- K2SnPbF6 (Pm): r2SCAN meta-GGA (remark: doubtful) hole mass (harmonic mean over directions) 2.465 m_e
- trigonal S4 Sn1 Ti1 (P3m1), -1% isotropic strain within the (0001) plane: DFT-LDA volume 19.7 Å³/atom
- cubic C1 Hf4 (Pm-3m): r2SCAN meta-GGA (remark: doubtful) density of states within about 0.2 eV of the Fermi level 1.206 states/eV per atom
- NaPbTlBr6 (P312): r2SCAN meta-GGA energy of formation -1.12 eV/atom
- tetragonal Hf1 Se1 (I4_1md): HSE06 hybrid DFT calculated band gap 0.17 eV
- monoclinic As2 Mo1 (C2/m), +0.8% isotropic strain within the (001) plane: r2SCAN meta-GGA lowest optical phonon at the zone centre (negative if imaginary) 140.9 cm⁻¹
- Li2O (Fm-3m), +1.5% uniaxial strain along [001]: BEEF-vdW lowest optical phonon at the zone centre (negative if imaginary) 440.2 cm⁻¹
- orthorhombic C4 Cr4 N2 Nb1 Ta1 (Imm2): HSE06 hybrid DFT density of states within about 0.4 eV of the Fermi level 0.168 states/eV per atom, energy of mixing from NbCr2C2N and TaCr2C2N in the Amm2 structure 0.086 meV/atom